| Compound | Space group | Functional | Shear modulus of elasticity [GPa] | Young's modulus [GPa] | experiment |
|---|---|---|---|---|---|
| Ni2Fe2O3(SeO3)2 | P321 | r2SCAN+U+rVV10 | 36 | 91 | - |
| SrAg2F4 | R-3m, no. 166 | r2SCAN+rVV10 | 12 | 34 | - |
| Li5AsH2 | Cmmm, no. 65 | r2SCAN+rVV10 | 33 | 74 | - |
| VPd3S | Cc, no. 9 | DFT-r2SCAN | 26 | 73 | - |
| Ba4TiTa3O12 | P4/mmm | DFT-r2SCAN | 106 | 264 | - |
| FeCoSb2 | P-3m1, no. 164 | DFT-r2SCAN | 61 | 153 | - |
| PbNdMgOsO6 | P2_1, no. 4 | DFT-r2SCAN | 70 | 183 | - |
| AgSbS2 | R-3m | DFT-r2SCAN | 21 | 57 | - |
| MoSiC2 | P6_3mc, no. 186 | DFT-r2SCAN | 170 | 422 | - |
| WMo | Fd-3m | DFT-r2SCAN | 145 | 375 | - |
| TiVN2 | I4_1/amd, no. 141 | DFT-r2SCAN | 184 | 452 | - |
| Zn2InAsN4 | Pc | DFT-r2SCAN | 78 | 201 | - |
| NiPd5In2 | P4/nmm, no. 129 | DFT-r2SCAN | 49 | 133 | - |
| Ba2Zn4Mn2As2Te5 | I-4m2, no. 119 | r2SCAN+rVV10 | 24 | 63 | - |
| Be4NiO5 | Pmn21 | DFT-r2SCAN | 124 | 311 | - |
| ScF3 (scandium trifluoride) | P6_322, no. 182 | DFT-r2SCAN | 31 | 76 | - |
| LaScCo2C2 | P-4m2, no. 115 | DFT-PBEsol | 50 | 135 | - |
| Li9Ca2MgOF13 | I4/mmm | DFT-r2SCAN | 52 | 128 | - |
| Na3SiB3O8 | P-4, no. 81 | DFT-r2SCAN | 69 | 175 | - |
| Cu9Ta16O48 | Fmmm, no. 69 | DFT-r2SCAN | 104 | 267 | - |
| CuMn2InO4 | P-3m1, no. 164 | r2SCAN+U | 30 | 83 | - |
| Nb4Tc2O15 | P-1, no. 2 | DFT-r2SCAN | 68 | 172 | - |
| Fe3O2F5 | P21/c | r2SCAN+U | 38 | 99 | - |
| BaO (barium monoxide) | P6_3mc, no. 186 | DFT-r2SCAN | 9 | 26 | BaO (Fm-3m): shear modulus 36 GPa (298 K) |